At the r²SCAN level, Cd1 Cu2 Ge1 Te4 (001) [No. 121] shows a r2SCAN molecular adsorption energy of H₂O of -0.37 eV. At the r²SCAN level, N1 Si3 Ta5 (11-22) [No. 193] shows a r2SCAN molecular adsorption energy of H₂O of -0.99 eV. According to r²SCAN, Ge2 Ru1 (20-1) [No. 12] has a r2SCAN molecular adsorption energy of H₂O of -0.26 eV. According to r²SCAN, the (100) surface of Ta3Al [Pm-3n] has a r2SCAN molecular adsorption energy of H₂O of -1.02 eV. According to r²SCAN, Bi1 C1 Hf2 (0001) [No. 194] has a r2SCAN molecular adsorption energy of H₂O of -1.05 eV. According to r²SCAN, η-manganese(II) nitride (001) has a r2SCAN molecular adsorption energy of H₂O of -0.47 eV. At the r²SCAN level, the (0001) surface of Bi3OSe3 [P63/m] shows a r2SCAN molecular adsorption energy of H₂O of -0.23 eV. According to r²SCAN, C1 Hf2 Sn2 (0001) [No. 164] has a r2SCAN molecular adsorption energy of H₂O of -0.10 eV.